Computed values

Crystal, Symmetry, Case, experimental value, Theory, Remark, γ_surf [J/m2]
La3Ni3Ge2, Cmcm, "(001) surface, 7.9 Å film", -, HSE06 hybrid DFT, doubtful: it includes the strain energy of another functional's geometry, 1.07
Sr2IrGa2(010) surface, C2/m, film thickness 8.7 Å, -, DFT-LDA, doubtful: it includes the strain energy of another functional's geometry, 1.10
Sc3FeGa3Sn2(10-10) surface, P-62m, film thickness 18.0 Å, -, DFT-LDA, doubtful: it includes the strain energy of another functional's geometry, 1.21
V2SnO6(11-20) surface, P-31m, film thickness 9.7 Å, -, r2SCAN meta-GGA, -, 0.92
MgLaSn, P4/nmm, "(100) surface, 9.2 Å film", -, HSE06 hybrid DFT, doubtful: it includes the strain energy of another functional's geometry, 0.98
EuCrO4(100) surface, I4_1/amd, film thickness 7.3 Å, -, SOGGA, doubtful: it includes the strain energy of another functional's geometry, 0.40
LaAu2Zn2, I4/mmm, "(100) surface, 4.1 Å film", -, DFT (PBEsol), -, 1.16
Y4Ag3Zn(110) surface, P4/mmm, film thickness 12.6 Å, -, r2SCAN meta-GGA, -, 1.12
Zr4PtCu(110) surface, P4/mmm, film thickness 9.3 Å, -, r2SCAN+SOC, doubtful: it includes the strain energy of another functional's geometry, 1.79
Mg2Pd3Sn2(11-20) surface, R3m, film thickness 9.0 Å, -, PET-OMat-S (machine-learned potential), -, 0.84
L1₂-ordered Pt3Ag(311) surface, -, film thickness 7.1 Å, -, DFT (PBEsol), -, 2.01
BaAl2Si2(101) surface, I4/mmm, film thickness 8.0 Å, -, DFT-LDA, doubtful: it includes the strain energy of another functional's geometry, 0.88
YNi2SiP(100) surface, I4mm, film thickness 3.9 Å, -, HSE06 hybrid DFT, doubtful: it includes the strain energy of another functional's geometry, 1.71
iron(111) surface, Fm-3m, film thickness 9.8 Å, Fe (phase not stated): mean surface energy = 2.1 J/m² (generally measured just below melting point), DFT-LDA, doubtful: it includes the strain energy of another functional's geometry, 3.37
Ag4Al5(100) surface, I4/mmm, film thickness 8.6 Å, -, HSE06 hybrid DFT, doubtful: it includes the strain energy of another functional's geometry, 0.80
Ta2VRu5(100) surface, Pbam, film thickness 8.0 Å, -, r2SCAN meta-GGA, -, 3.14
SrCa2Te3(11-20) surface, P-3m1, film thickness 13.6 Å, -, HSE12s+SOC, doubtful: it includes the strain energy of another functional's geometry, 0.63
InAl3P4(010) surface, Cm, film thickness 3.9 Å, -, DFT-LDA, doubtful: it includes the strain energy of another functional's geometry, 0.79
La3CuO6(110) surface, P2/m, film thickness 12.6 Å, -, r2SCAN+D3(BJ)-ATM, -, 0.94
Ta2Mo5(10-11) surface, R-3m, film thickness 11.4 Å, -, optB86b-vdW, doubtful: it includes the strain energy of another functional's geometry, 3.58
TaTi2O6, P42/mnm, "(001) surface, 8.9 Å film", -, PBEsol+SOC, doubtful: it includes the strain energy of another functional's geometry, 1.20
NbMo2(10-10) surface, P-3m1, film thickness 11.6 Å, -, PET-MAD-S 1.6 (machine-learned potential), -, 2.96
Nb2IrPdSi2(010) surface, Pmc2_1, film thickness 7.3 Å, -, MACE-MPA-0 (machine-learned potential), -, 2.31
Cs4KAu5(110) surface, P4/mmm, film thickness 11.7 Å, -, DFT (PBEsol), -, 0.19
lithium niobite(11-20) surface, R3m, film thickness 5.8 Å, -, MACE-MPA-0 (machine-learned potential), -, 1.50
Sc3O, P6322, "(11-20) surface, 5.6 Å film", -, r2SCAN meta-GGA, -, 1.55
SnAu(110) surface, Pm-3m, film thickness 7.4 Å, -, PET-MAD-S 1.6 (machine-learned potential), -, 0.46
RhPtNi2, P4mm, "(110) surface, 3.8 Å film", -, vdW-DF2, doubtful: it includes the strain energy of another functional's geometry, 1.66
Ti4AlC2S(11-20) surface, P-6m2, film thickness 7.8 Å, -, r2SCAN meta-GGA, -, 2.41
In3Ga2P4Sb, R3m, "(11-20) surface, 8.2 Å film", -, DFT-LDA, doubtful: it includes the strain energy of another functional's geometry, 0.59
beta-platinum dioxide(100) surface, Pnnm, film thickness 8.9 Å, -, HSE06 hybrid DFT, doubtful: it includes the strain energy of another functional's geometry, 2.14
Ti3Cu2(110) surface, I4/mmm, film thickness 8.7 Å, -, DFT-LDA, doubtful: it includes the strain energy of another functional's geometry, 1.98